{"compound": "Zr6AlGa2N3", "space_group": "C2/m", "method": "DFT (PBEsol)", "incompressibility [GPa]": 150}
{"compound": "HgCa2NAs", "space_group": "P4/mmm", "method": "DFT (r2SCAN)", "incompressibility [GPa]": 71}
{"compound": "Na2In2OSe3", "space_group": "C2", "method": "HISS", "incompressibility [GPa]": 34}
{"compound": "MgCa2Te3", "space_group": "P-3m1", "method": "DFT (r2SCAN)", "incompressibility [GPa]": 43}
{"compound": "In2AsSb", "space_group": "R-3m", "method": "PET-OMAD-S (machine-learned potential)", "incompressibility [GPa]": 57}
{"compound": "TaYN2O", "space_group": "Pmc21", "method": "MACE-MPA-0 (machine-learned potential)", "incompressibility [GPa]": 160}
{"compound": "Na2MoO2S2", "space_group": "C2/c", "method": "DFT (PBEsol)", "remark": "doubtful: it relaxed to a cell whose proportions differ from the given one's by over 8%", "incompressibility [GPa]": 11}
{"compound": "Rh2ZrHfAs2", "space_group": "P-4m2", "method": "PBEsol+U", "incompressibility [GPa]": 167}
{"compound": "LaGaSiN", "space_group": "P4/nmm", "method": "PET-OMat-S (machine-learned potential)", "incompressibility [GPa]": 80}
{"compound": "WTl2Cl6", "space_group": "Fm-3m", "method": "DFT (PBEsol)", "incompressibility [GPa]": 21}
{"compound": "In2MnCr3", "space_group": "P4mm", "method": "MACE-MPA-0 (machine-learned potential)", "incompressibility [GPa]": 87}
{"compound": "In2Sr3O5Se", "space_group": "P4/mmm", "method": "SevenNet-0 (machine-learned potential)", "incompressibility [GPa]": 71}
{"compound": "SrSi2", "space_group": "P63/mmc", "method": "DFT (PBEsol)", "incompressibility [GPa]": 59, "measured": "SrSi2 (SrSi2 type, P4332): bulk modulus 50.3 GPa"}
{"compound": "Ga2GeSe", "space_group": "I-42d", "method": "DFT (PBEsol)", "incompressibility [GPa]": 57}
{"compound": "Ga5P4Sb", "space_group": "Imm2", "method": "GFN1-xTB (tight binding)", "incompressibility [GPa]": 66}
{"compound": "InAgGeO4", "space_group": "I-4", "method": "DFT (PBEsol)", "incompressibility [GPa]": 61}